## C10H8CuN10 (space group P2_1/c, monoclinic)
r2SCAN+rVV10 results
intralayer electron effective mass: 17 mₑ
m*_DOS (electrons): 12 mₑ
effective conduction band density of states (300 K): 1e+21 per cm³
energy offset of the next same-spin conduction band: 0.00 eV
separation between the spin-up and spin-down conduction band minima: 2.93 eV
effective mass of a hole (m*_h): 6.8 mₑ